Simulation summary

r2SCANh run on rhombohedral CaScAuB3C3Bi (R3, #146) finished: magnetization M = 0.00 μB/atom
HSE06+D3 run on SbSiSe3 (P-31m) finished: magnetization M = 0.00 μB/atom
r²SCAN run on rhombohedral IrSrO3 (R-3, #148) (remark: the magnetic order is undecided) finished: magnetization M = 0.00 μB/atom
r2SCANh run on rhombohedral SnCa2C6O6N6 (R-3, #148) finished: magnetization M = 0.00 μB/atom
r²SCAN run on triclinic Al4Y4O11 (P1, #1) finished: magnetization M = 0.00 μB/atom
HSE run on orthorhombic AuNaSb2 (Pna2_1, #33) finished: magnetization M = 0.00 μB/atom
GGA-PBEsol run on tetragonal BiCo2Y5 (I4/mcm, #140) finished: magnetization M = 0.00 μB/atom
r2SCAN+rVV10 run on tetragonal ordered BeTe0.5Se0.5 (I-42d, #122) finished: magnetization M = 0.00 μB/atom
HSE run on Mg3Ga3N5 (P2/m) finished: magnetization M = 0.00 μB/atom
r²SCAN run on tetragonal HgMg2 (P4/nmm, #129) finished: magnetization M = 0.00 μB/atom
r²SCAN run on tetragonal Ru4Si3 (I4/mmm, #139) finished: magnetization M = 0.00 μB/atom
HSE run on La3ThO5N (P-3m1) finished: magnetization M = 0.00 μB/atom
r²SCAN run on tetragonal Cu4LaP3 (P4/nmm, #129) finished: magnetization M = 0.00 μB/atom
r²SCAN run on trigonal CsSb3O8 (P-3m1, #164) finished: magnetization M = 0.00 μB/atom
r²SCAN run on orthorhombic strontium zincate (SrZnO2) (Cmcm, #63) finished: magnetization M = 0.00 μB/atom
r²SCAN run on hexagonal Ti3SiC3 (P6_3/mmc, #194) finished: magnetization M = 0.00 μB/atom
r²SCAN run on ScRu4B4 (I41/acd) finished: magnetization M = 0.00 μB/atom
r²SCAN run on Cu12Al3Si4 (I-43d) finished: magnetization M = 0.00 μB/atom
r²SCAN run on manganese germanium phosphide chalcopyrite finished: magnetization M = 0.00 μB/atom
HSE run on cubic actinium mononitride (AcN) (Fm-3m, #225) finished: magnetization M = 0.00 μB/atom
GGA-PBEsol run on tetragonal Rh2CaSi2 (I4/mmm, #139) finished: magnetization M = 0.00 μB/atom
r2SCAN+rVV10 run on monoclinic diarsenic tritelluride finished: magnetization M = 0.00 μB/atom
r²SCAN run on trigonal ThMg2SiN4 (P3_121, #152) finished: magnetization M = 0.00 μB/atom
r²SCAN run on tetragonal Si3H4 (I-42d, #122) finished: magnetization M = 0.00 μB/atom